Simulation summary

Calculations on one HCl molecule in amorphous SiOCN with 11% H (modelled as Si40O40N18C10H14) (at one cell's bottleneck, in a ring of 8 Si, 1 C, 2 N and 5 O atoms, centred 2.19 Å from the nearest atom of the undisturbed glass, closest contact H to H 2.09 Å) with transition-state theory on r2SCAN+rVV10 (remark: not checked against measurements; the glass is a bond-switching model; may hold only below about 10^3 Pa; for the intact gas, which may also react with the glass; uncertain by an order of magnitude or more; a real film may be far more permeable) yield a log10 of the permeability in mol/(m s Pa) (that cell's, dilute gas, 25 °C) of -24.1.
With transition-state theory on r2SCAN+rVV10, we obtain for one H2 molecule in amorphous ZrO2 (at one cell's bottleneck, in a ring of 4 Zr and 4 O atoms, centred 1.55 Å from the nearest atom of the undisturbed glass, closest contact H to O 1.33 Å) (remark: not checked against measurements; a learned potential made the glass; for the intact gas, which may also react with the glass; uncertain by an order of magnitude or more; a real film may be far more permeable) a log10 of the permeability in mol/(m s Pa) (that cell's, dilute gas, 25 °C) of -43.2, a log10 of the permeability in mol/(m s Pa) (that cell's, dilute gas, 200 °C) of -32.4 and a log10 of the permeability in mol/(m s Pa) (that cell's, dilute gas, 400 °C) of -26.9.
Calculations on one Cl2 molecule in amorphous Si28B6P4O75 (BPSG, 3 B : 2 P : 14 Si) (at one cell's bottleneck, in a ring of 7 Si, 3 B, 1 P and 11 O atoms, centred 1.73 Å from the nearest atom of the undisturbed glass, closest contact Cl to B 2.62 Å) with transition-state theory on r2SCAN+rVV10 (remark: not checked against measurements; the glass is a bond-switching model; bonds of the glass change; uncertain by an order of magnitude or more; a real film may be far more permeable) yield a log10 of the permeability in mol/(m s Pa) (that cell's, dilute gas, 200 °C) of -33.2, a log10 of the permeability in mol/(m s Pa) (that cell's, dilute gas, 400 °C) of -28.0 and a log10 of the permeability in mol/(m s Pa) (that cell's, dilute gas, 900 °C) of -22.6.
With transition-state theory on r2SCAN+rVV10, we obtain for one N2 molecule in glassy SiO2 (bottleneck geometry for a single cell: centre to nearest atom of the empty glass 2.08 Å, ring composition 7 Si and 7 O, shortest guest–glass separation N···O 2.65 Å) (remark: not checked against measurements; a learned potential made the glass; uncertain by an order of magnitude or more) a log10 of the permeability in mol/(m s Pa) (that cell's, dilute gas, 25 °C) of -29.4, a log10 of the permeability in mol/(m s Pa) (that cell's, dilute gas, 200 °C) of -24.1, a log10 of the permeability in mol/(m s Pa) (that cell's, dilute gas, 400 °C) of -21.4 and a log10 of the permeability in mol/(m s Pa) (that cell's, dilute gas, 900 °C) of -18.5.
Calculations on one H2O molecule in amorphous Si36O75H6 cell representing SiO2 with one OH per six silicon atoms with transition-state theory on rev-vdW-DF2 on r2SCAN+rVV10 geometries (remark: not checked against measurements; the glass is a bond-switching model; may hold only below about 10^1 Pa; uncertain by an order of magnitude or more; a real film may be far more permeable; in some cells a lower path may be missing) yield a log10 of the permeability in mol/(m s Pa) (dilute gas, 25 °C, median over 5 cells) of -21.9.
Calculations on one Xe atom in hydrogenated amorphous silicon nitride (SiN:H) with 20% H (modelled as Si44N62H26) with transition-state theory on r2SCAN+rVV10 (remark: not checked against measurements; the glass is a bond-switching model; uncertain by an order of magnitude or more; a real film may be far more permeable) yield a log10 of the permeability in mol/(m s Pa) (dilute gas, 25 °C, median over 5 cells) of -115.3, a log10 of the permeability in mol/(m s Pa) (dilute gas, 200 °C, median over 5 cells) of -78.2 and a log10 of the permeability in mol/(m s Pa) (dilute gas, 400 °C, median over 5 cells) of -59.3.
Calculations on one H2O molecule in amorphous Si40C44H60 (SiC:H, [H] = 42 at.%) with transition-state theory on r2SCAN+rVV10 (remark: not checked against measurements; the glass is a bond-switching model; may hold only below about 10^5 Pa; uncertain by an order of magnitude or more; a real film may be far more permeable; in some cells a lower path may be missing, or what the saddle joins is unconfirmed, or the barrier is only a lower bound for its path) yield a log10 of the permeability in mol/(m s Pa) (dilute gas, 25 °C, median over 5 cells) of -33.1.
With transition-state theory on r2SCAN+rVV10, we obtain for one H2 molecule in organosilicate glass (SiCOH) with one methyl group to each Si (modelled as Si22C22O33H66) (at one cell's bottleneck, centred 2.13 Å from the nearest atom of the undisturbed glass, closest contact H to H 2.26 Å) (remark: not checked against measurements; the glass is a bond-switching model; uncertain by an order of magnitude or more; a real film may be far more permeable) a log10 of the permeability in mol/(m s Pa) (that cell's, dilute gas, 25 °C) of -15.9, a log10 of the permeability in mol/(m s Pa) (that cell's, dilute gas, 200 °C) of -14.6 and a log10 of the permeability in mol/(m s Pa) (that cell's, dilute gas, 400 °C) of -13.9.